## ordered Mn2Ga0.5Al0.5B2 [Cmmm], -1% isotropic strain within the (010) plane
MACE-MPA-0 (machine-learned potential) results
energy relative to the unstrained cell: 2.189 meV/atom
mean in-plane stress, positive in tension: -3.894 GPa

## rutile tungsten(IV) oxide [P4_2/mnm], -3% biaxial (110) strain at constant perpendicular cell length
DFT (PBEsol) results
remark: doubtful
energy relative to the unstrained cell: 56.09 meV/atom

## Te2As2S [C2/m], +1.2% biaxial strain in the (100) plane
PET-OMat-S+D3(BJ) (machine-learned potential) results
energy relative to the unstrained cell: 1.712 meV/atom
mean in-plane stress, positive in tension: 0.888 GPa

## Ga6P2AsSb3 [P3m1], +3% shear strain between [0001] and [11-20]
PET-MAD-S 1.6 (machine-learned potential) results
energy relative to the unstrained cell: 2.294 meV/atom
shear stress: 0.993 GPa

## ordered InP0.875As0.125 [Cm], -1% isotropic strain within the (010) plane
GFN1-xTB (tight binding) results
energy relative to the unstrained cell: 1.779 meV/atom
mean in-plane stress, positive in tension: -1.070 GPa

## AuInSeTe [R3m], +0.8% [0001] uniaxial strain
MACE-MPA-0 (machine-learned potential) results
energy relative to the unstrained cell: 0.165 meV/atom
uniaxial stress, positive in tension: 0.200 GPa

## Cd3BN3 [P4/mmm], -1% [100] uniaxial strain
SevenNet-l3i5 (machine-learned potential) results
energy relative to the unstrained cell: 0.488 meV/atom
uniaxial stress, positive in tension: -1.102 GPa

## Cd4SeSTe2 [Pm], -1.2% biaxial strain in the (001) plane
DFT (PBEsol) results
energy relative to the unstrained cell: 2.044 meV/atom
mean in-plane stress, positive in tension: -0.791 GPa

## ScCu2AlO4 [C2/m], +1% biaxial strain in the (001) plane
DFT (PBEsol) results
energy relative to the unstrained cell: 2.056 meV/atom
mean in-plane stress, positive in tension: 3.144 GPa

## Zn2PCl [P3m1], -3.6% biaxial (0001) strain at constant perpendicular cell length
PBE+D3(BJ) results
energy relative to the unstrained cell: 28.17 meV/atom
mean in-plane stress, positive in tension: -6.108 GPa

## ordered Sc0.4In0.2Al0.4N [R-3m], +4.5% [11-20]/[1-100] shear strain
DFT (PBE) results
energy relative to the unstrained cell: 9.481 meV/atom
shear stress: 6.360 GPa

## ordered PbS0.9Se0.1 [C2/m], +4.5% [001] uniaxial strain, lateral dimensions fixed
PET-OMAD-S (machine-learned potential) results
energy relative to the unstrained cell: 12.68 meV/atom
uniaxial stress, positive in tension: 3.047 GPa

## ordered W0.5Mo0.5 [Cmmm], +1.6% isotropic strain within the (100) plane
CHGNet 0.3.0 (machine-learned potential) results
energy relative to the unstrained cell: 6.467 meV/atom
mean in-plane stress, positive in tension: 3.536 GPa

## ordered Hf0.25Zr0.75O2 [P-4m2], -1.6% [001] uniaxial strain
DFT (PBE) results
energy relative to the unstrained cell: 2.582 meV/atom
uniaxial stress, positive in tension: -4.426 GPa

## ordered Hf0.5Zr0.25Ti0.25O2 [P-4m2], +1.6% isotropic strain within the (001) plane
DFT-LDA results
energy relative to the unstrained cell: 5.927 meV/atom
mean in-plane stress, positive in tension: 4.743 GPa

## ordered Ta0.5Nb0.5P [Imm2], +0.75% [010] uniaxial strain
DFT (PBE) results
energy relative to the unstrained cell: 0.719 meV/atom
uniaxial stress, positive in tension: 1.946 GPa

## Zr6CN3 [R3], +2.25% uniaxial strain along [0001]
PET-MAD-S 1.6 (machine-learned potential) results
energy relative to the unstrained cell: 6.175 meV/atom
uniaxial stress, positive in tension: 6.056 GPa

## BaAu5 [P6/mmm], +4.5% [1-100] uniaxial strain
DFT (PBEsol) results
energy relative to the unstrained cell: 4.860 meV/atom
uniaxial stress, positive in tension: 1.906 GPa

## ordered W0.5Mo0.5SSe [P3m1], -3.6% isotropic strain within the (0001) plane
PBE+D3(BJ) results
energy relative to the unstrained cell: 41.93 meV/atom
mean in-plane stress, positive in tension: -10.66 GPa

## Ti5Nb [Pmmm], -2.4% isotropic strain within the (010) plane
PET-MAD-S 1.6 (machine-learned potential) results
remark: doubtful: it relaxed to a cell whose proportions differ from the given one's by over 8%
energy relative to the unstrained cell: 5.994 meV/atom
mean in-plane stress, positive in tension: -1.172 GPa

## ordered LiTa0.5Nb0.5O3 [R3], -2% isotropic strain within the (0001) plane
SevenNet-l3i5 (machine-learned potential) results
energy relative to the unstrained cell: 5.736 meV/atom
mean in-plane stress, positive in tension: -4.263 GPa

## zinc-blende ZnS [F-43m], +1.5% [111] uniaxial strain, lateral dimensions fixed
MACE-MPA-0 (machine-learned potential) results
energy relative to the unstrained cell: 1.854 meV/atom
uniaxial stress, positive in tension: 1.940 GPa

## InGaSe2, sheet, +0.8% uniaxial strain along a shortest lattice vector
PET-MAD-S 1.6 (machine-learned potential) results
energy relative to the unstrained cell: 0.389 meV/atom
uniaxial stress, positive in tension: 0.471 N/m

## In2GaN3 [Pm], -1.2% [010] uniaxial strain
PET-OMat-S (machine-learned potential) results
energy relative to the unstrained cell: 1.176 meV/atom
uniaxial stress, positive in tension: -2.186 GPa

## ordered Ga0.75Al0.25As [P3m1], +2.4% [0001] uniaxial strain
r2SCAN meta-GGA results
energy relative to the unstrained cell: 6.004 meV/atom
uniaxial stress, positive in tension: 3.541 GPa

## GdLaRu4Si4 [Cmmm], +1% biaxial (010) strain at constant perpendicular cell length
MACE-MPA-0 (machine-learned potential) results
energy relative to the unstrained cell: 3.593 meV/atom
mean in-plane stress, positive in tension: 3.231 GPa

## SnSi3Ge4 [Pmm2], +1% biaxial strain in the (001) plane
DFT (PBE) results
energy relative to the unstrained cell: 1.724 meV/atom
mean in-plane stress, positive in tension: 1.189 GPa

## Zr5C2N3 [C2/m], +0.75% uniaxial strain along [100]
SevenNet-0 (machine-learned potential) results
energy relative to the unstrained cell: 0.690 meV/atom
uniaxial stress, positive in tension: 2.320 GPa

## zinc orthosilicate-II, -3% biaxial (001) strain at constant perpendicular cell length
DFT (PBE) results
energy relative to the unstrained cell: 20.35 meV/atom
mean in-plane stress, positive in tension: -8.991 GPa

## Ni5Au3 [I4/mmm], -1% isotropic strain within the (110) plane
EAM (force field) results
energy relative to the unstrained cell: 1.072 meV/atom
mean in-plane stress, positive in tension: -1.338 GPa

## RuRhAl2 [P4/mmm], +2% [110] uniaxial strain, lateral dimensions fixed
MACE-MPA-0 (machine-learned potential) results
energy relative to the unstrained cell: 6.078 meV/atom
uniaxial stress, positive in tension: 7.012 GPa

## W2MoSi6 [C222], +3% shear strain between [001] and [010]
MACE-MPA-0 (machine-learned potential) results
energy relative to the unstrained cell: 7.117 meV/atom
shear stress: 5.611 GPa